{"compound": "monoclinic HfO2", "system": "vacant O site adjacent to S substituting for O (VO–SO), at O sites with 3 Hf neighbors (average 2.08 Å) and 3 Hf neighbors (average 2.08 Å), spin moment 1 μB in the +3 charge state and 0 μB in the +2 charge state, with the +2 charge state in a metastable structure", "method": "HSE06", "remark": "it has rearranged away from the named sites; one charge is never the lowest (negative U)", "transition level above valence band (+3/+2) [eV]": 1.11, "transition level below conduction band (+3/+2) [eV]": 4.61}